Simulation summary

Crystal	Symmetry	Theory	Mean bond length between the In site and its 8 nearest neighbours [Å]
wolframite InTaO4	P2/c	GGA-PBEsol	2.441